First-principles data

Bi2Sb4Te9 in C2/m, sheet, 2 layers; DFT-LDA; EA: 4.39 eV
Mn2PtPdCo2Fe2 in R3m; MACE-MPA-0 (machine-learned potential); incompressibility: 137 GPa
delta-WN in P-6m2, (11-20) surface, 14.4 Å film; WC; N(E) within ~0.2 eV of E_F: 0.519 states/eV per atom
9R-ZnS, neutral zinc vacancy defect (Vac_Zn) (site 1 of 3), simulation box of 24 atoms; DFT (PBE); average nearest-neighbor outward relaxation at the defect site: -0.001 Å; largest atomic shift in the host crystal: 0.046 Å
Al3Pt2Nb in Pmc21; r2SCAN meta-GGA; N(E) within ~0.4 eV of E_F: 0.415 states/eV per atom
keatite (SiO2) in P43212, (0 0 1)-oriented surface, t_film = 4.6 Å; DFT (PBEsol); surface energy: 1.39 J/m²; vs expt.: SiO2 (phase not stated): mean surface energy = 0.287 J/m²
InGa2AsSb2 in I-4m2, Hf substituting for In, 1 in 5; MACE-MPA-0 (machine-learned potential); ΔE_sub: 0.83 eV
Pb7NaK in P3m1; DFT (PBE); N(E) within ~0.4 eV of E_F: 0.526 states/eV per atom; highest phonon frequency at q = 0 for the cell used in the calculation: 95.79 cm^-1
(11-20)-oriented MgGaInO4 surface in R3m, t_film = 5.0 Å; PBE+D3; EA: 3.99 eV
GaIn3AsSb3 in Pmm2, neutral antisite indium on the antimony sublattice (In_Sb) (site 2 of 3), 32-atom cell, chemical potentials of the pure elements; DFT (PBE) (remark: doubtful: it includes the strain energy of another functional's geometry); formation energy: 1.22 eV
B2NP in P3m1, neutral phosphorus vacancy defect (Vac_P), simulation box of 36 atoms; DFT (PBE); calculated maximum gap around the Fermi energy: 0.831 eV; calculated HOMO-LUMO gap: 0.831 eV
(0 1 0)-oriented Zn2Cd3S5 surface in Cm, t_film = 6.0 Å; HSEsol; EA: 3.71 eV
V2Zr2S3Se5, ultrathin sheet; DFT-LDA (remark: doubtful: it includes the strain energy of another functional's geometry); ΔE_f: -1.06 eV atom⁻¹
Sn2Zr2S4Te3Se, ultrathin sheet; DFT (PBEsol); N(E) within ~0.4 eV of E_F: 0.293 states/eV per atom; enthalpy of mixing from the two-dimensional end members ZrSnS2Se2 and ZrSnS2Te2 of the same structure type: 0.537 meV/atom
Sn2Ge2TeSe3 in Cm; r2SCAN meta-GGA; ΔE_f: -0.24 eV atom⁻¹
NiCo2Si6 in P-3m1, neutral silicon vacancy defect (Vac_Si) (next to 3 Co, 1 Ni and 6 Si), 36-atom cell, chemical potentials of the pure elements; PET-OMat-S (machine-learned potential); formation energy: 1.93 eV